copper(II) tantalate (P-1, #2) was studied in rMS-RPBEl (remark: not the ground state; doubtful: it includes the strain energy of another functional's geometry), where its enthalpy of formation equals -2.09 eV atom⁻¹. CrPd8 (I4/mmm) was studied in PET-OMat-S (machine-learned potential) (remark: not the ground state), where its bulk modulus B equals 155 GPa. CdSnWO6 (P4_2nm, #102) was studied in GAM, where its mean electronic dielectric constant ε∞ equals 5.129, its long-wavelength refractive index n∞ averaged over polarisation directions equals 2.265 and its ne − no equals 0.037. Bi substituting for Te (10-fold site) in La2STe2 (Cmc21) (1 in 12) was studied in RS-DDH, where its computed largest spacing between adjacent energy levels near the Fermi level equals 0.988 eV, its computed electronic gap between occupied and empty levels equals 0.988 eV, its total magnetic moment per cell equals 1 μB and its maximum spin magnetic moment on a single atom equals 0.409 μB. Within HISS, Zr3ZnN (Cmcm, #63) is found to have a D(E) averaged from about 0.4 eV below to about 0.4 eV above EF of 0.484 states/eV per atom. Within HSE06, BaCuCrTeS2 (P2_1/m, #11) is found to have a total magnetic moment per atom of 0.50 Bohr magnetons per atom. YScSe2 (R-3m, #166) was studied in HSE06, where its D(E) averaged from about 0.4 eV below to about 0.4 eV above EF equals 0.455 states/eV per atom. Sn at the Co position in dicobalt carbide (Pnnm, #58) (site fraction 1/16) was studied in HSE06 (remark: doubtful: it relaxed to a cell whose proportions differ from the given one's by over 8%), where its D(E) averaged from about 0.4 eV below to about 0.4 eV above EF equals 0.413 states/eV per atom. Within r²SCAN, Y at the La position in La2Zn4GaAl3 (C222, #21) (site fraction 1/6) is found to have an a-axis lattice constant of 6.045 Å, a b-axis lattice constant of 6.081 Å, a cell length c of 10.64 Å, a ⟨d⟩ from the doped site to its 16 NNs of 3.326 Å and a volume change per atom of -1.363 %. Pb5SnS5Te (Cm, #8) was studied in r2SCAN+rVV10, where its a-axis lattice constant equals 14.66 Å, its b-axis lattice constant equals 4.155 Å and its cell length c equals 12.73 Å. S at the Sb position (site 2 of 2) in ordered GaP0.5Sb0.5 (P3m1, #156) (site fraction 1/8) was studied in r²SCAN, where its a-axis lattice constant equals 4.072 Å, its cell length c equals 13.40 Å, its ⟨d⟩ from the doped site to its 4 NNs equals 2.505 Å and its volume change per atom equals -1.464 %. Ti12AlCd3P2 (P-6, #174) was studied in PET-OMat-S (machine-learned potential), where its volume equals 17.3 Å³ per atom. Hf at the Sc position in ScRh2Pt (P4/mmm, #123) (site fraction 1/8) was studied in r2SCAN+SOC, where its D(E) averaged from about 0.4 eV below to about 0.4 eV above EF equals 0.805 states/eV per atom. Within r²SCAN, Fe5WSi4(1 1 0) surface (P4/mmm, #123) (5.8 Å thin film) is found to have a D(E) averaged from about 0.2 eV below to about 0.2 eV above EF of 0.635 states/eV per atom. Within PBEsol, Sn at the Tl position (10-fold site) in Sr5Tl3 (Fmmm, #69) (site fraction 1/12) is found to have a D(E) averaged from about 0.4 eV below to about 0.4 eV above EF of 1.074 states/eV per atom. Zr at the Ta position (next to 3 Mo and 11 Ta) in Ta6Mo (R-3m, #166) (site fraction 1/24) was studied in HISS, where its D(E) averaged from about 0.4 eV below to about 0.4 eV above EF equals 0.875 states/eV per atom. PbAl2TiO6 (C2/c) was studied in HSE06, where its volume equals 13.4 Å³ per atom. Within MVS, the neutral O vacancy (site 1 of 2) in K2AuAgO4 (Amm2, #38) (32-atom simulation cell) is found to have a computed largest spacing between adjacent energy levels near the Fermi level of 0.974 eV and a computed electronic gap between occupied and empty levels of 0.974 eV. Y at the In position in Ti3InN (Pm-3m, #221) (site fraction 1/8) was studied in r²SCAN, where its a-axis lattice constant equals 4.200 Å, its ⟨d⟩ from the doped site to its 12 NNs equals 3.015 Å and its volume change per atom equals 1.362 %. Within HSE06+D3(BJ), Ga2S2Te (R-3m, #166) is found to have a computed Eg of 0.00 eV. Within optPBE-vdW, Ba2InO3F(1 0 0) surface (P4/nmm, #129) (8.3 Å thin film) is found to have an electron affinity χ of 2.92 eV. Within HSE06, a neutral Al-on-P antisite in Al4PAs3 (Pm) (32-atom cell) is found to have an average nearest-neighbor outward relaxation at the defect site of 0.176 Å and a maximum displacement of a host atom from its unrelaxed position of 0.209 Å. Within AK13, Al3In2P3Sb2 (Imm2, #44) is found to have a computed Eg of 1.69 eV. Within r²SCAN, In at the Cu position in Cu3Au-type PdCu3 (site fraction 1/24) (remark: doubtful) is found to have a substitution energy E_sub of -0.66 eV.